Calculated properties

compound & case & theory & remark & isotropic ¹⁷⁷Hf hyperfine coupling a [MHz] & axial ¹⁷⁷Hf hyperfine coupling b (A∥ = a + 2b) [MHz] \\
\hline
m-HfO$_2$ & Si$_\text{Hf}$-Mg$_\text{Hf}$ pair, charge -1, spin 1/2, about C1 symmetry, nucleus: Hf with 7 O at 2.06 to 2.24 Å, 3.06 Å from the atom with the most spin & DD-PBE0 on HSE06 geometries & this charge is never the stable one; the isotropic part lacks core polarization & -8.66 & -0.41 \\